substitutional Al at a site 5.2 Å below the Rh(110) surface by BEEF-vdW on rescaled rev-vdW-DF2 geometries (remark: the same calculation in rev-vdW-DF2 missed its lab check on pure metals; run without spin, though it may be magnetic) => substitution energy (Al taken from solid Al, Rh returned to solid Rh) -1.93 eV
substitutional I atom in the topmost atomic layer of the stepped Ir(211) surface, I relaxes off the site by RPBE on rescaled rev-vdW-DF2 geometries (remark: the same calculation in rev-vdW-DF2 missed its lab check on pure metals; metastable, as the impurity lies lower away from the site) => substitution energy (I taken from gaseous HI minus ½ H2, Ir returned to solid Ir) -1.13 eV, segregation energy (from the like site 4.6 Å deep, negative if this site is favored) -6.20 eV
germanium replacing one silicon atom in the topmost atomic plane of the cobalt/silicon-terminated (110) surface of CoSi2 by BEEF-vdW on rescaled rev-vdW-DF2 geometries (remark: the same calculation in rev-vdW-DF2 missed its lab check on pure metals) => substitution energy (Ge taken from solid Ge, Si returned to solid Si) 0.03 eV, segregation energy (from the like site 3.8 Å deep, negative if this site is favored) -0.71 eV
substitutional F on the Si site 0.5 Å below the Si/Ti-terminated C54-TiSi2(131) surface, axes a < b < c by RPBE on rescaled rev-vdW-DF2 geometries (remark: the same calculation in rev-vdW-DF2 missed its lab check on pure metals; metastable, as the impurity lies over 1 eV lower away from the site) => substitution energy (F taken from gaseous HF minus ½ H2, Si returned to solid Si) 0.94 eV, segregation energy (from the like site 4.6 Å deep, negative if this site is favored) -1.30 eV
Pt in place of one Si atom 4.9 Å below the Ni/Si-terminated NiSi(111) surface, axes b < a < c by rev-vdW-DF2 (remark: this method missed its lab check on pure metals) => substitution energy (Pt taken from solid Pt, Si returned to solid Si) 1.40 eV
Ge in place of one Ir atom 2.3 Å below the Al/Ir-terminated IrAl(110) surface by BEEF-vdW on rescaled rev-vdW-DF2 geometries (remark: the same calculation in rev-vdW-DF2 missed its lab check on pure metals) => substitution energy (Ge taken from solid Ge, Ir returned to solid Ir) 2.50 eV, segregation energy (from the like site 4.4 Å deep, negative if this site is favored) -0.86 eV
tetragonal MoSi2(112) slab with one atom of its terminating Si plane replaced by Mg by r²SCAN+rVV10 on rescaled rev-vdW-DF2 geometries (remark: the same calculation in rev-vdW-DF2 missed its lab check on pure metals) => substitution energy (Mg taken from solid Mg, Si returned to solid Si) -0.34 eV, segregation energy (from the like site 4.4 Å deep, negative if this site is favored) -1.77 eV
Ru in place of one Nb atom 1.2 Å below the Si-terminated NbSi2(10-12) surface by r²SCAN+rVV10 on rescaled rev-vdW-DF2 geometries (remark: the same calculation in rev-vdW-DF2 missed its lab check on pure metals) => substitution energy (Ru taken from solid Ru, Nb returned to solid Nb) 0.16 eV, segregation energy (from the like site 4.1 Å deep, negative if this site is favored) -0.61 eV
one Sc atom in Mo(110) (substitutional site, top surface layer) by BEEF-vdW on rescaled rev-vdW-DF2 geometries (remark: the same calculation in rev-vdW-DF2 missed its lab check on pure metals) => substitution energy (Sc taken from solid Sc, Mo returned to solid Mo) -1.12 eV, segregation energy (from the like site 4.4 Å deep, negative if this site is favored) -0.93 eV
one Ta atom in Ru(0001) (substitutional site, top surface layer) by BEEF-vdW on rescaled rev-vdW-DF2 geometries (remark: the same calculation in rev-vdW-DF2 missed its lab check on pure metals) => substitution energy (Ta taken from solid Ta, Ru returned to solid Ru) -0.88 eV, segregation energy (from the like site 4.2 Å deep, negative if this site is favored) -0.20 eV
CsCl-type RuSi(110) slab with one B-for-Ru substitution 2.2 Å below its Ru/Si-terminated surface, B relaxes off the site by rev-vdW-DF2 (remark: this method missed its lab check on pure metals) => substitution energy (B taken from gaseous BH3 minus 3/2 H2, Ru returned to solid Ru) 1.67 eV, segregation energy (from the like site 4.2 Å deep, negative if this site is favored) -1.01 eV
Ni_Al defect 2.2 Å beneath the Al/Rh-terminated (110) surface of RhAl by BEEF-vdW on rescaled rev-vdW-DF2 geometries (remark: the same calculation in rev-vdW-DF2 missed its lab check on pure metals) => substitution energy (Ni taken from ferromagnetic solid Ni, Al returned to solid Al) 2.18 eV, segregation energy (from the like site 4.3 Å deep, negative if this site is favored) 0.10 eV
Al-terminated RuAl(100) slab with one P atom substituted for Al in its uppermost atomic plane by r²SCAN+rVV10 on rescaled rev-vdW-DF2 geometries (remark: the same calculation in rev-vdW-DF2 missed its lab check on pure metals) => substitution energy (P taken from gaseous PH3 minus 3/2 H2, Al returned to solid Al) -0.17 eV, segregation energy (from the like site 5.8 Å deep, negative if this site is favored) 0.12 eV
substitutional S at a site 4.5 Å below the Pd(111) surface by BEEF-vdW on rescaled rev-vdW-DF2 geometries (remark: the same calculation in rev-vdW-DF2 missed its lab check on pure metals) => substitution energy (S taken from gaseous H2S minus H2, Pd returned to solid Pd) 0.10 eV
single Al-for-Si substitution 3.5 Å beneath the terminating Ni layer of δ-Ni2Si(100), axes b < a < c by r²SCAN+rVV10 on rescaled rev-vdW-DF2 geometries (remark: the same calculation in rev-vdW-DF2 missed its lab check on pure metals; the clean slab may be magnetic) => substitution energy (Al taken from solid Al, Si returned to solid Si) 0.19 eV
substitutional Ga at the Si site 3.0 Å below the Co/Si-terminated CoSi(100) surface by r²SCAN+rVV10 on rescaled rev-vdW-DF2 geometries (remark: the same calculation in rev-vdW-DF2 missed its lab check on pure metals; the slab may have a lower magnetic state; the clean slab may be magnetic) => substitution energy (Ga taken from gaseous GaH3 minus 3/2 H2, Si returned to solid Si) -0.77 eV
substitutional Cl at the Sc site 0.2 Å below the Al/Sc-terminated Al3Sc(111) surface, Cl relaxes off the site by RPBE on rescaled rev-vdW-DF2 geometries (remark: the same calculation in rev-vdW-DF2 missed its lab check on pure metals) => substitution energy (Cl taken from gaseous HCl minus ½ H2, Sc returned to solid Sc) 1.08 eV, segregation energy (from the like site 4.9 Å deep, negative if this site is favored) -3.46 eV
substitutional Si at a site 4.6 Å below the Ta(110) surface by rev-vdW-DF2 (remark: this method missed its lab check on pure metals) => substitution energy (Si taken from solid Si, Ta returned to solid Ta) -0.54 eV
Al-terminated Al3Ta(110) with one Ta atom 1.3 Å below the surface replaced by Sb, Sb relaxes off the site by rev-vdW-DF2 (remark: this method missed its lab check on pure metals) => substitution energy (Sb taken from gaseous SbH3 minus 3/2 H2, Ta returned to solid Ta) 0.23 eV, segregation energy (from the like site 4.0 Å deep, negative if this site is favored) -1.16 eV
substitutional Sn at the Ti site 1.3 Å below the Al-terminated γ-TiAl(110) surface, indices of the four-atom cell by r²SCAN+rVV10 on rescaled rev-vdW-DF2 geometries (remark: the same calculation in rev-vdW-DF2 missed its lab check on pure metals; the slab may have a lower magnetic state) => substitution energy (Sn taken from solid α-Sn, Ti returned to solid Ti) 0.11 eV, segregation energy (from the like site 4.2 Å deep, negative if this site is favored) -0.78 eV
P_Cu defect 3.5 Å beneath the Al-terminated (001) surface of θ-CuAl2 by RPBE on rescaled rev-vdW-DF2 geometries (remark: the same calculation in rev-vdW-DF2 missed its lab check on pure metals) => substitution energy (P taken from gaseous PH3 minus 3/2 H2, Cu returned to solid Cu) 1.25 eV
(112) slab of tetragonal WSi2 with one N atom substituted at the W site 3.1 Å below its Si-terminated surface, N relaxes off the site by RPBE on rescaled rev-vdW-DF2 geometries (remark: the same calculation in rev-vdW-DF2 missed its lab check on pure metals; metastable, as a structure with a displaced host atom lies lower) => substitution energy (N taken from gaseous NH3 minus 3/2 H2, W returned to solid W) 3.67 eV, segregation energy (from the like site 5.1 Å deep, negative if this site is favored) -1.16 eV
Si-terminated ZrSi2(021) slab with one F atom substituted for Si in its uppermost atomic plane, axes c < a < b, F relaxes off the site by rev-vdW-DF2 (remark: this method missed its lab check on pure metals) => substitution energy (F taken from gaseous HF minus ½ H2, Si returned to solid Si) -1.61 eV, segregation energy (from the like site 5.6 Å deep, negative if this site is favored) -2.80 eV